Relaxed structures from a DFT study of one Kr atom in amorphous Al3O3N

They can include metastable forms, forms that only their symmetry keeps from distorting, and reference structures, such as a clean host or a free molecule. Many lattices were held, and may come from another functional. Learned potentials proposed many of the starting structures, and made any amorphous part.

A cell of the film with one added Kr (48 Al, 1 Kr, 16 N and 48 O atoms), relaxed in r2SCAN+rVV10:
113
Lattice="10.8685 0.0318 0.322 0.03 10.8034 -0.1693 0.3227 -0.1764 10.2041" pbc="T T T"
O 0.068 8.845 0.104
Al 0.821 2.163 0.178
Al 3.451 8.466 0.26
Al 5.979 9.034 0.345
O 7.837 0.468 0.439
Al 8.925 2.037 0.435
Al 7.499 4.607 0.512
Al 9.322 10.129 0.464
Al 1.602 6.124 0.591
O 2.464 4.578 0.659
N 10.61 6.049 0.891
O 4.442 9.812 0.891
Al 6.429 1.467 1.205
N 10.176 3.165 1.155
N 7.519 2.983 1.422
Kr 4.835 3.635 1.549
N 2.361 7.536 1.469
O 1.43 10.175 1.644
O 7.777 5.932 1.671
Al 0.719 8.516 1.802
N 6.861 8.738 1.865
N 1.417 2.259 1.981
O 9.359 10.304 2.205
Al 2.475 3.742 2.255
Al 9.443 6.099 2.398
O 5.924 0.706 2.638
O 5.086 6.13 2.621
Al 6.549 7.051 2.583
Al 4.856 10.145 2.635
Al 1.873 0.716 2.899
Al 3.535 6.872 2.932
N 10.034 7.775 2.899
Al 10.685 3.045 3.023
Al 8.301 8.984 2.986
O 2.308 5.37 3.124
Al 8.008 3.237 3.218
O 4.35 8.544 3.317
O 9.274 2.005 3.475
O 9.329 4.65 3.544
O 3.456 0.319 3.566
O 3.311 3.098 3.654
Al 9.736 0.349 3.921
O 7.626 7.471 3.985
N 0.606 0.499 4.318
O 6.622 3.209 4.384
N 0.531 3.5 4.432
Al 4.813 3.378 4.468
Al 2.159 4.489 4.723
Al 9.83 8.061 4.699
O 0.659 8.439 4.729
N 8.982 9.749 4.661
O 3.35 6.989 4.891
Al 4.532 8.425 5.1
O 5.312 10.086 5.209
Al 3.808 0.398 5.332
Al 0.787 1.985 5.44
Al 10.293 4.951 5.413
Al 1.727 7.269 5.421
Al 1.15 10.021 5.367
O 5.734 6.802 5.47
O 2.873 9.679 5.535
O 4.902 1.912 5.655
N 3.79 4.364 5.72
O 9.285 6.679 5.719
N 1.049 5.636 5.833
Al 7.408 7.175 5.819
O 8.385 1.493 5.869
O 2.467 1.662 6.026
Al 6.674 2.016 5.967
Al 8.182 10.465 6.119
Al 4.416 5.993 6.27
O 7.297 8.877 6.529
Al 3.642 2.806 6.686
O 9.319 4.306 6.78
O 4.504 8.389 6.988
O 1.94 7.774 7.086
Al 5.634 9.804 7.054
O 1.016 10.223 7.123
O 6.701 0.47 7.181
O 10.588 1.85 7.178
Al 8.908 2.629 7.241
O 6.94 3.133 7.312
Al 2.919 9.272 7.435
Al 1.189 6.29 7.565
O 4.107 -0.03 7.784
O 9.034 10.228 7.754
Al 8.955 5.615 7.937
N 7.528 6.743 7.89
O 4.598 5.642 7.955
Al 8.043 8.558 8.21
Al 10.538 0.42 8.265
N 4.037 2.917 8.446
O 10.413 6.582 8.438
Al 5.892 3.156 8.749
Al 5.967 6.224 8.81
Al 7.367 0.533 8.923
O 8.695 1.882 8.865
O 6.676 9.561 8.91
O 1.22 3.348 9.027
O 2.114 5.804 8.962
Al 4.132 1.13 9.135
Al 2.85 4.162 9.084
O 2.769 9.075 9.243
O 9.093 4.589 9.441
O 6.441 4.648 9.617
N 5.923 1.479 9.708
O 8.985 8.469 9.768
O 2.552 0.899 9.894
O 5.322 7.44 9.959
Al 1.586 10.184 10.021
N 10.812 0.474 10.12
Al 10.313 7.315 10.052
Al 10.717 4.285 10.155

A cell of the film (48 Al, 16 N and 48 O atoms), relaxed in r2SCAN+rVV10:
112
Lattice="10.8685 0.0318 0.322 0.03 10.8034 -0.1693 0.3227 -0.1764 10.2041" pbc="T T T"
O 0.304 8.6 0.075
Al 0.725 1.978 0.193
Al 3.483 8.34 0.321
O 2.505 4.334 0.415
Al 1.66 5.862 0.368
Al 6.01 9.097 0.35
O 7.861 0.515 0.459
Al 9.284 10.237 0.467
Al 8.52 2.179 0.581
Al 7.27 4.866 0.579
Al 5.578 2.885 0.877
N 10.613 5.94 0.919
O 4.428 9.668 0.997
N 10.043 2.968 1.3
N 2.46 7.229 1.449
N 7.298 3.261 1.545
O 7.697 6.207 1.683
O 1.593 9.975 1.657
Al 0.815 8.318 1.775
N 1.566 2.133 2.001
Al 2.732 3.561 1.952
N 6.713 8.985 2.049
O 9.412 10.265 2.209
O 4.456 3.14 2.254
Al 9.417 6.155 2.437
Al 4.976 9.686 2.671
Al 6.417 7.14 2.753
Al 2.032 0.551 2.873
O 5.244 5.691 2.884
Al 3.557 6.483 2.924
N 10.096 7.773 2.97
Al 10.827 2.828 3.073
O 2.527 4.97 3.095
Al 8.339 9.024 3.07
Al 8.137 3.324 3.224
O 4.615 8.049 3.304
O 3.747 0.09 3.49
O 9.274 1.975 3.558
O 9.209 4.802 3.637
Al 5.154 4.01 3.661
Al 9.836 0.322 3.916
O 7.572 7.58 4.015
N 0.708 0.542 4.252
O 6.714 3.351 4.313
N 0.475 3.496 4.393
N 9.018 9.814 4.704
Al 9.998 8.175 4.772
O 0.8 8.614 4.761
Al 2.024 4.487 4.866
O 3.443 6.78 4.934
N 3.994 4.112 5.127
Al 4.672 8.193 5.189
O 5.49 9.811 5.168
Al 4.1 0.209 5.296
Al 10.226 5.008 5.346
Al 1.475 10.204 5.333
Al 1.879 7.435 5.432
O 5.841 6.723 5.524
O 3.104 9.355 5.485
O 5.07 1.664 5.631
Al 0.931 2.096 5.56
N 0.972 5.857 5.616
O 2.62 1.222 5.724
O 9.306 6.776 5.7
Al 7.535 7.255 5.834
Al 6.662 2.343 5.901
O 8.316 1.634 5.976
Al 4.565 5.602 5.957
Al 8.272 10.574 6.217
Al 3.648 2.654 6.282
O 1.938 3.463 6.574
O 7.398 8.928 6.573
O 9.394 4.318 6.862
Al 5.804 9.82 7.11
O 1.346 10.196 7.113
O 10.63 1.675 7.202
O 2.077 7.688 7.153
O 4.781 8.25 7.217
Al 9.035 2.592 7.326
O 6.755 3.442 7.254
O 6.817 0.464 7.386
Al 1.089 6.276 7.427
Al 3 9.221 7.491
O 4.212 10.664 7.531
O 4.858 5.478 7.707
O 9.314 10.065 7.68
N 7.53 6.83 7.879
Al 8.874 5.607 8.002
N 3.932 2.856 8.122
Al 5.695 6.963 8.21
Al 8.215 8.634 8.248
Al 10.757 0.226 8.268
Al 2.345 3.747 8.408
Al 5.47 3.85 8.374
O 10.355 6.598 8.423
O 1.991 5.505 8.714
Al 4.086 1.182 8.977
O 8.544 2.039 8.957
O 6.764 9.545 8.962
O 0.857 3.117 9.094
Al 7.145 0.715 9.163
O 2.918 8.988 9.27
O 8.922 4.688 9.574
O 2.545 0.843 9.805
N 5.638 1.409 9.9
O 5.363 7.443 9.902
O 9.034 8.471 9.902
O 6.042 4.283 10.019
Al 1.681 10.044 10.023
N 10.955 0.245 10.1
Al 10.352 7.256 10.078
Al 10.529 4.153 10.304

A cell of the film (48 Al, 16 N and 48 O atoms), relaxed in r2SCAN+rVV10:
112
Lattice="10.8685 0.0318 0.322 0.03 10.8034 -0.1693 0.3227 -0.1764 10.2041" pbc="T T T"
O 0.218 8.686 0.087
Al 0.691 2.045 0.232
Al 3.472 8.462 0.296
O 7.82 0.527 0.443
Al 5.98 9.081 0.355
Al 9.252 10.242 0.449
O 2.703 4.529 0.537
Al 8.516 2.189 0.572
Al 1.665 6.022 0.574
Al 7.204 4.802 0.656
O 4.442 9.799 0.943
N 10.645 5.957 0.973
N 10.021 3.003 1.249
Al 5.708 2.055 1.516
N 2.411 7.441 1.489
N 7.236 3.189 1.567
O 1.459 10.12 1.648
O 7.778 6.104 1.723
Al 0.76 8.448 1.796
Al 2.807 3.649 2.048
N 6.764 8.86 1.964
N 1.501 2.316 2.057
O 9.377 10.31 2.193
O 4.424 3.046 2.471
Al 9.443 6.128 2.451
O 5.163 6.029 2.555
Al 5.04 10.079 2.65
O 5.911 0.796 2.679
Al 6.507 7.138 2.677
Al 1.903 0.665 2.88
Al 3.619 6.781 2.888
N 10.053 7.796 2.913
O 2.45 5.131 3.039
Al 8.288 9.052 3.008
Al 10.723 3.04 3.085
Al 8.042 3.282 3.27
O 4.446 8.441 3.337
O 3.493 0.286 3.543
O 9.279 2.024 3.565
O 9.335 4.68 3.592
Al 9.745 0.35 3.905
O 7.644 7.561 4.031
Al 4.992 3.181 4.139
N 0.616 0.489 4.293
O 6.74 3.234 4.482
N 0.498 3.5 4.515
Al 2.015 4.59 4.687
Al 9.816 8.091 4.708
N 8.973 9.799 4.679
O 0.654 8.433 4.763
O 3.356 6.875 4.862
Al 4.579 8.366 5.136
O 5.369 10.038 5.194
Al 3.863 0.309 5.292
N 3.789 4.154 5.256
Al 1.212 10.015 5.318
O 5.762 6.798 5.408
O 4.962 1.837 5.509
Al 0.774 1.947 5.46
Al 10.227 4.986 5.492
Al 1.781 7.328 5.47
O 2.923 9.558 5.464
O 9.283 6.68 5.713
N 1.036 5.692 5.836
O 2.5 1.604 5.877
Al 7.425 7.212 5.869
O 8.392 1.538 5.995
Al 6.688 2.081 6.043
Al 4.488 5.745 5.956
Al 8.228 10.505 6.192
Al 3.687 2.76 6.461
O 7.31 8.921 6.574
O 9.328 4.308 6.917
O 4.558 8.421 7.015
O 1.955 7.772 7.141
Al 5.668 9.835 7.061
O 1.184 10.24 7.074
O 6.703 0.521 7.298
O 10.625 1.798 7.257
Al 8.966 2.604 7.345
O 6.775 3.228 7.356
Al 2.956 9.27 7.439
Al 1.155 6.307 7.596
O 4.096 0.015 7.719
O 4.67 5.543 7.656
O 9.199 10.124 7.7
N 7.516 6.784 7.902
Al 8.879 5.59 8.087
N 3.886 2.921 8.245
Al 10.655 0.3 8.275
Al 8.09 8.624 8.255
O 10.381 6.529 8.517
Al 5.69 3.32 8.746
Al 5.86 6.291 8.681
O 2.108 5.714 8.929
O 8.533 2.001 8.955
Al 2.687 4.024 9.03
O 6.694 9.638 8.958
Al 7.152 0.694 9.132
Al 4.012 1.191 9.064
O 1.066 3.295 9.172
O 2.856 9.085 9.245
O 8.926 4.641 9.634
O 6.203 4.769 9.689
N 5.685 1.692 9.841
O 2.523 0.905 9.934
O 5.316 7.482 9.9
O 8.999 8.482 9.853
Al 1.61 10.099 10.019
N 10.906 0.324 10.092
Al 10.31 7.276 10.139
Al 10.558 4.208 10.304

A cell of the film with one added Kr (48 Al, 1 Kr, 16 N and 48 O atoms), relaxed in r2SCAN+rVV10:
113
Lattice="10.7521 0.0574 -0.0054 0.0575 10.6092 -0.0894 -0.0056 -0.0897 10.7715" pbc="T T T"
O 1.488 2.92 -0.016
Al 10.279 10.427 0.119
Kr 0.335 5.41 0.225
Al 5.238 0.328 0.285
O 6.838 1.054 0.587
O 8.7 6.881 0.644
O 0.134 8.544 0.648
Al 7.061 2.818 0.682
O 8.455 4.044 0.68
O 4.321 7.016 0.808
O 5.853 9.46 1.015
Al 2.516 0.341 1.331
O 4.065 1.286 1.273
Al 5.511 5.569 1.471
O 9.196 0.283 1.583
O 3.06 9.301 1.674
Al 7.46 10.339 1.678
Al 1.426 2.967 1.791
N 5.909 3.656 1.826
N 2.968 4.001 1.776
Al 1.426 8.438 1.835
Al 4.648 8.437 1.833
Al 4.352 2.797 2.259
Al 9.089 4.153 2.29
O 6.661 6.602 2.35
O 1.781 6.867 2.37
Al 8.317 7.165 2.376
O 8.364 8.905 2.478
O 1.824 1.436 2.59
O 0.052 3.671 2.568
Al 2.779 5.57 2.885
O 0.729 9.696 2.85
O 4.471 5.855 3.105
Al 9.701 10.042 3.065
O 6.663 0.408 3.208
O 8.244 2.934 3.205
N 9.255 5.748 3.303
O 5.181 8.49 3.545
Al 6.535 3.272 3.692
Al 1.054 0.533 3.964
O 10.11 1.074 3.958
O 4.832 2.59 3.986
Al 10.752 4.865 3.976
Al 5.772 6.726 4.049
Al 5.717 10.086 4.144
N 1.714 5.173 4.49
Al 9.078 2.252 4.7
N 6.627 4.807 4.674
O 7.456 7.425 4.692
O 9.612 9.318 4.714
O 4.11 0.18 4.806
Al 8.143 5.776 4.809
O 10.081 3.724 5.197
O 2.947 7.839 5.215
O 2.225 2.091 5.334
Al 4.094 1.973 5.482
O 7.517 2.091 5.512
Al 8.103 8.858 5.486
Al 3.118 9.562 5.48
N 1.433 10.236 5.461
Al 2.224 3.843 5.645
Al 1.741 6.668 5.566
O 6.725 9.997 5.657
O 5.159 6.566 5.805
Al 5.449 4.826 6.063
Al 10.726 9.261 6.214
O 0.344 7.372 6.348
N 3.876 3.932 6.366
O 8.892 5.814 6.399
Al 6.758 0.98 6.6
Al 1.329 1.067 6.671
O 10.443 1.669 6.699
Al 4.029 7.378 6.811
O 5.04 1.444 6.986
Al 10.41 3.4 6.97
O 4.057 9.197 6.969
N 8.998 8.817 7.09
O 1.332 3.99 7.22
O 2.503 6.406 7.262
Al 9.436 7.1 7.539
O 6.317 4.558 7.616
Al 8.061 4.905 7.698
O 1.043 9.331 7.862
Al 2.979 4.494 7.994
O 7.718 0.726 8.08
N 9.16 3.622 8.2
Al 1.347 7.614 8.184
N 2.124 1.184 8.301
Al 3.954 1.511 8.513
Al 4.989 9.138 8.488
Al 8.194 9.658 8.461
N 4.754 7.256 8.559
N 8.154 6.375 8.837
Al 8.535 2.114 8.927
O 10.625 7.099 8.886
O 6.687 8.847 8.86
Al 2.259 9.989 9.128
N 4.06 3.235 9.239
Al 5.747 4.013 9.235
Al 6.44 6.981 9.151
N 4.306 10.541 9.436
O 2.439 8.16 9.525
Al 0.899 1.559 9.689
O 6.979 2.807 9.664
O 2.804 5.348 9.654
O 9.886 1.329 9.819
O 9.124 9.346 9.9
Al 3.62 6.907 9.952
Al 9.755 7.733 10.334
N 6.156 5.447 10.391
Al 8.01 5.438 10.491
Al 2.971 3.844 10.632
N 1.314 0.086 10.73

A cell of the film with one added Kr (48 Al, 1 Kr, 16 N and 48 O atoms), relaxed in r2SCAN+rVV10:
113
Lattice="10.7521 0.0574 -0.0054 0.0575 10.6092 -0.0894 -0.0056 -0.0897 10.7715" pbc="T T T"
Al 10.28 10.407 0.166
Al 5.279 0.301 0.338
O 9.065 6.519 0.594
O 0.173 8.498 0.612
O 6.854 0.982 0.769
O 8.531 3.859 0.836
O 4.345 6.964 0.785
Al 7.107 2.76 0.912
O 5.859 9.374 1.023
O 4.093 1.195 1.328
Al 5.578 5.563 1.319
Al 2.506 0.34 1.426
Al 7.489 10.093 1.613
O 9.171 0.069 1.67
N 5.738 3.706 1.735
N 2.803 3.9 1.67
O 3.042 9.226 1.679
Al 1.411 8.466 1.826
O 0.247 4.434 1.872
Al 4.647 8.375 1.853
Al 4.217 2.772 2.176
Al 1.238 2.999 2.224
Al 8.344 6.857 2.184
O 6.643 6.556 2.311
O 8.36 8.596 2.317
Al 9.371 3.779 2.415
O 1.547 6.794 2.391
O 1.958 1.404 2.737
Al 2.803 5.49 2.825
O 0.684 9.74 2.828
O 7.869 2.742 2.949
O 10.558 2.458 3.061
Al 0.275 5.691 3.11
O 4.432 5.891 3.067
Al 9.663 9.597 3.064
O 6.825 0.111 3.308
N 9.222 5.625 3.325
Al 6.301 3.514 3.58
O 5.165 8.473 3.554
Al 0.545 0.763 3.846
O 4.683 2.694 3.927
Al 7.968 1.31 3.987
Al 5.778 6.714 4.036
O 9.466 0.49 4.225
Al 5.654 10.001 4.294
N 1.65 5.253 4.422
O 9.756 8.681 4.614
N 6.618 4.891 4.676
Al 8.18 5.827 4.822
O 7.38 7.42 4.765
O 4.106 0.255 4.892
O 2.76 8.093 5.145
O 7.038 1.969 5.309
Al 4.076 2.112 5.536
O 2.189 2.285 5.537
Al 8.177 8.786 5.495
N 1.168 10.549 5.463
Kr 9.676 3.249 5.599
Al 1.778 6.745 5.559
Al 2.925 9.786 5.566
Al 2.16 4.025 5.725
O 6.761 9.944 5.742
O 5.076 6.611 5.758
Al 5.484 4.901 6.111
Al 10.787 9.238 6.177
N 3.891 4.049 6.37
O 8.935 5.836 6.419
O 0.4 7.348 6.451
Al 6.672 0.974 6.669
Al 1.303 1.29 6.808
Al 4.102 7.493 6.837
O 4.046 9.272 6.983
O 5.017 1.519 7.071
N 9.11 8.931 7.065
O 2.63 6.536 7.227
O 1.405 4.306 7.368
Al 9.572 7.169 7.518
O 6.415 4.543 7.638
O 0.011 2.015 7.837
Al 8.109 5.079 7.785
O 1.132 9.316 7.84
O 7.821 0.856 8.043
Al 3.116 4.615 8.029
Al 1.438 7.619 8.214
N 2.297 1.071 8.299
Al 0.139 3.708 8.463
Al 5.06 9.215 8.489
Al 8.294 9.742 8.46
Al 4.01 1.564 8.6
N 4.877 7.316 8.578
N 8.283 6.611 8.819
N 9.102 3.97 8.854
O 10.783 6.94 8.921
O 6.759 8.986 8.855
Al 8.528 2.172 9.134
Al 2.366 10.032 9.145
Al 6.579 7.063 9.225
N 4.045 3.345 9.285
Al 5.806 4.011 9.321
Al 0.803 1.496 9.504
O 2.525 8.233 9.549
N 4.344 -0.036 9.578
O 2.751 5.486 9.658
O 6.916 2.712 9.824
O 1.133 3.247 9.935
Al 3.68 6.967 9.924
O 9.189 9.277 9.897
O 9.776 1.261 10.034
Al 9.802 7.613 10.268
Al 8.34 5.108 10.36
N 6.401 5.467 10.351
Al 2.699 3.917 10.538
N 1.335 0.193 10.761

A cell of the film with one added Kr (48 Al, 1 Kr, 16 N and 48 O atoms), relaxed in r2SCAN+rVV10:
113
Lattice="10.7521 0.0574 -0.0054 0.0575 10.6092 -0.0894 -0.0056 -0.0897 10.7715" pbc="T T T"
N 1.357 0.17 0.009
Al 10.309 10.302 0.043
Al 5.151 0.407 0.354
O 0.16 8.47 0.588
O 8.791 6.684 0.666
O 6.726 1.226 0.756
Al 7.125 2.977 0.788
O 8.583 4.081 0.764
O 4.156 7.078 0.985
O 5.808 9.53 1.03
O 3.978 1.34 1.322
Al 2.457 0.363 1.433
O 9.18 0.229 1.479
Al 5.439 5.687 1.533
N 2.915 4.048 1.724
Al 7.438 10.377 1.67
Al 1.364 3.029 1.758
N 5.869 3.794 1.844
Al 1.405 8.408 1.828
O 3.02 9.343 1.796
Al 4.607 8.51 1.887
Al 4.32 2.896 2.21
Al 9.112 4.282 2.343
Al 8.329 7.136 2.346
O 6.661 6.623 2.402
O 1.627 6.814 2.376
O 8.341 8.877 2.429
O 0.07 3.851 2.508
O 1.703 1.497 2.608
O 0.68 9.697 2.817
Al 2.751 5.601 2.855
Al 9.649 10.007 3.034
O 8.18 3.006 3.12
O 4.436 5.854 3.165
O 6.725 0.357 3.269
N 9.244 5.819 3.395
O 5.173 8.469 3.566
Al 6.47 3.364 3.668
O 10.019 1.053 3.935
O 4.792 2.616 3.931
Al 0.049 4.931 3.948
Al 0.968 0.523 3.963
Al 5.767 6.714 4.093
Al 5.708 10.047 4.142
Al 9 2.301 4.547
N 1.769 5.166 4.475
O 4.07 0.161 4.714
N 6.6 4.819 4.725
O 9.598 9.289 4.699
O 7.415 7.373 4.796
Al 8.134 5.756 4.89
O 10.119 3.688 5.047
O 2.925 7.864 5.233
O 2.202 2.069 5.331
Al 4.075 1.944 5.404
O 7.487 2.124 5.425
Al 8.119 8.792 5.5
Al 3.085 9.582 5.463
N 1.37 10.226 5.475
Al 2.22 3.825 5.611
Al 1.799 6.623 5.589
O 6.697 9.903 5.638
O 5.093 6.563 5.814
Al 5.39 4.834 6.085
O 0.306 7.185 6.233
Al 10.753 9.062 6.183
Al 6.817 0.91 6.447
N 3.837 3.913 6.373
O 8.94 5.551 6.466
Al 1.359 1.07 6.665
O 10.525 1.802 6.772
Al 10.341 3.652 6.833
Al 4.034 7.452 6.819
O 5.004 1.398 6.857
O 4.049 9.272 6.948
N 9.064 8.524 7.04
O 1.279 4.103 7.149
O 2.546 6.421 7.294
O 8.286 0.412 7.458
Al 9.528 6.864 7.554
O 6.19 4.62 7.668
Al 7.957 4.747 7.821
O 1.104 9.149 7.886
Al 2.913 4.57 7.961
Al 9.335 1.687 8.105
N 9.094 3.441 8.097
N 2.116 1.157 8.301
Al 8.347 9.487 8.331
Al 1.456 7.493 8.411
Al 3.914 1.567 8.466
N 4.782 7.36 8.54
Al 4.997 9.223 8.463
O 6.73 8.956 8.768
N 8.143 6.291 8.866
O 10.715 6.833 8.946
Kr 6.605 1.429 8.97
Al 6.49 7.106 9.133
N 3.95 3.329 9.235
Al 2.306 9.956 9.171
Al 5.538 4.338 9.333
N 4.201 -0.033 9.546
O 10.046 1.059 9.569
Al 0.978 1.54 9.735
O 2.716 5.475 9.665
O 2.528 8.169 9.664
O 9.171 9.172 9.831
O 6.986 3.636 9.953
Al 3.775 6.921 10.028
Al 9.781 7.541 10.332
Al 7.847 5.294 10.498
N 5.955 5.826 10.451
Al 2.811 3.96 10.604
O 1.302 2.968 10.716

A cell of the film with one added Kr (48 Al, 1 Kr, 16 N and 48 O atoms), relaxed in r2SCAN+rVV10:
113
Lattice="10.7521 0.0574 -0.0054 0.0575 10.6092 -0.0894 -0.0056 -0.0897 10.7715" pbc="T T T"
O 1.201 3.135 0.036
Al 10.237 10.31 0.214
N 1.269 0.131 0.253
Al 5.275 0.426 0.258
Al 7.018 2.839 0.546
O 8.436 4.026 0.509
O 8.858 6.671 0.642
O 6.877 1.077 0.663
O 0.109 8.487 0.764
O 4.413 7.077 0.992
O 5.844 9.547 1.065
O 4.069 1.342 1.237
Al 2.579 0.364 1.477
Al 5.545 5.61 1.491
O 9.161 0.231 1.636
N 2.939 4.082 1.681
Al 1.422 3.022 1.821
N 5.905 3.717 1.759
Al 7.438 10.377 1.762
Al 1.437 8.483 1.922
Al 4.682 8.539 1.946
O 3.085 9.344 1.882
Al 4.323 2.886 2.143
Al 9.095 4.309 2.094
O 1.768 6.844 2.238
Al 8.374 7.156 2.332
O 0.044 3.85 2.435
O 6.731 6.58 2.382
O 1.857 1.499 2.617
O 8.412 8.867 2.594
Al 2.822 5.624 2.821
O 8.234 3.075 3
O 0.709 9.637 3.076
Al 9.705 10.124 3.147
O 4.514 5.822 3.151
O 6.729 0.426 3.341
N 9.243 5.794 3.281
Al 6.483 3.313 3.533
O 5.29 8.481 3.611
O 10.239 1.198 3.814
Al 0.069 5.009 3.827
O 4.775 2.602 3.868
Al 1.125 0.624 4.111
Al 5.798 6.733 4.069
Al 9.257 2.485 4.306
Al 5.764 10.081 4.267
N 1.767 5.294 4.396
O 4.097 0.185 4.696
N 6.647 4.666 4.733
Al 8.174 5.619 4.808
O 7.476 7.245 4.802
O 9.254 9.867 4.91
O 1.951 2.144 5.039
O 10.249 3.803 5.027
Al 3.852 1.979 5.292
O 8.053 2.041 5.415
O 2.925 7.999 5.387
Al 2.07 3.852 5.454
Al 1.819 6.697 5.59
Al 8.148 8.611 5.555
Al 3.147 9.768 5.703
O 6.853 9.845 5.685
N 1.357 10.285 5.677
O 5.104 6.539 5.785
Al 8.143 0.443 5.942
Al 5.34 4.79 5.988
O 0.271 7.213 6.139
N 3.759 3.878 6.16
O 8.96 5.567 6.413
Al 0.229 9.005 6.517
O 3.352 1.226 6.846
Al 10.28 3.626 6.849
Al 4.075 7.469 6.82
Al 1.457 1.166 6.861
O 4.352 9.257 6.898
O 10.527 1.837 6.972
O 1.246 4.081 7.072
N 9.154 8.569 7.099
Kr 5.968 1.795 7.166
O 2.577 6.34 7.292
Al 9.59 6.857 7.545
O 6.103 4.691 7.638
O 8.325 0.451 7.745
Al 7.892 4.811 7.696
Al 2.889 4.501 7.756
O 1.287 8.893 8.027
N 9.032 3.558 8.175
Al 9.272 1.801 8.361
Al 8.338 9.474 8.434
Al 5.045 9.265 8.498
Al 3.534 1.549 8.615
N 4.702 7.388 8.627
N 1.771 1.048 8.66
Al 1.643 7.232 8.734
N 8.126 6.334 8.765
O 6.742 8.884 8.836
O 10.726 6.796 9
N 3.687 3.447 9.132
Al 6.429 7.017 9.08
Al 5.48 4.128 9.264
Al 2.171 9.93 9.358
N 4.224 0.02 9.531
O 6.424 2.792 9.71
O 2.522 5.708 9.771
O 9.856 1.173 9.898
O 9.227 9.17 9.894
Al 0.794 1.53 10.044
O 2.522 8.228 9.972
Al 3.768 6.997 10.155
Al 7.964 5.404 10.386
N 6.086 5.563 10.368
Al 9.881 7.583 10.385
Al 2.633 4.106 10.563

A cell of the film (48 Al, 16 N and 48 O atoms), relaxed in r2SCAN+rVV10:
112
Lattice="10.7521 0.0574 -0.0054 0.0575 10.6092 -0.0894 -0.0056 -0.0897 10.7715" pbc="T T T"
N 1.411 0.228 0.014
Al 10.348 10.393 0.11
Al 5.303 0.358 0.279
Al 6.984 2.807 0.518
O 8.438 3.943 0.578
O 8.972 6.622 0.615
O 0.251 8.558 0.626
O 6.894 1.046 0.667
O 4.36 7.045 0.784
O 5.885 9.477 1.027
O 4.102 1.283 1.291
Al 2.569 0.345 1.4
Al 5.541 5.607 1.407
O 9.277 0.255 1.591
Al 1.367 2.975 1.741
N 2.912 4.005 1.731
O 3.096 9.297 1.732
Al 7.526 10.309 1.682
N 5.881 3.699 1.752
Al 4.692 8.45 1.837
Al 1.473 8.436 1.871
Al 4.32 2.837 2.19
Al 9.034 4.139 2.202
O 6.697 6.622 2.313
O 1.743 6.81 2.26
Al 8.392 7.083 2.277
O 8.48 8.811 2.377
O 10.751 3.772 2.468
O 1.807 1.47 2.602
Al 2.765 5.565 2.841
O 0.77 9.683 2.915
O 4.466 5.873 3.056
Al 9.727 10.001 3.082
O 8.16 2.966 3.183
O 6.832 0.264 3.308
N 9.208 5.704 3.301
Al 6.447 3.422 3.553
O 5.191 8.492 3.556
O 4.82 2.61 3.933
Al 10.719 4.84 3.923
Al 1.049 0.575 4.005
O 10.092 1.069 4.001
Al 5.766 6.744 4.033
Al 5.731 10.073 4.195
N 1.675 5.193 4.45
Al 8.983 2.252 4.601
N 6.591 4.838 4.668
O 9.587 9.305 4.741
O 4.1 0.202 4.817
Al 8.122 5.793 4.808
O 7.423 7.426 4.763
O 10.113 3.63 5.146
O 2.885 7.897 5.212
O 2.143 2.09 5.344
Al 4.083 2.022 5.475
Al 8.082 8.858 5.539
Al 3.076 9.612 5.52
N 1.374 10.284 5.532
Al 2.163 3.852 5.605
Al 1.727 6.675 5.555
O 7.637 2.053 5.672
O 6.683 9.978 5.747
O 5.081 6.576 5.76
Al 5.377 4.844 6.031
Al 10.712 9.226 6.249
N 3.812 3.934 6.311
O 8.946 5.708 6.379
O 0.335 7.343 6.377
Al 6.753 0.972 6.675
Al 1.293 1.108 6.752
Al 4.019 7.409 6.811
Al 10.33 3.577 6.947
O 5.041 1.502 6.989
O 10.404 1.747 7.05
O 4.028 9.218 6.993
N 9.01 8.754 7.125
O 1.26 4.079 7.168
O 2.511 6.418 7.249
O 6.222 4.61 7.589
Al 9.475 7.026 7.552
Al 7.968 4.876 7.666
O 1.011 9.319 7.915
Al 2.88 4.59 7.968
O 7.81 0.633 8.08
N 9.073 3.626 8.244
Al 1.365 7.608 8.242
N 2.171 1.201 8.328
Al 9.08 1.838 8.413
Al 3.998 1.609 8.545
Al 4.991 9.155 8.505
Al 8.218 9.566 8.523
N 4.749 7.256 8.553
N 8.145 6.364 8.768
O 10.687 6.952 8.935
O 6.68 8.831 8.908
Al 6.447 6.972 9.143
Al 2.307 10.034 9.141
N 3.855 3.405 9.186
Al 5.606 4.084 9.217
N 4.303 -0.011 9.521
O 2.484 8.237 9.524
O 6.505 2.688 9.626
O 10.02 1.176 9.737
Al 0.985 1.588 9.733
O 2.588 5.511 9.682
O 9.168 9.237 9.949
Al 3.604 6.951 9.959
Al 8.095 5.336 10.362
N 6.213 5.476 10.361
Al 9.897 7.652 10.375
Al 2.776 4.005 10.598
O 1.271 3.017 10.713
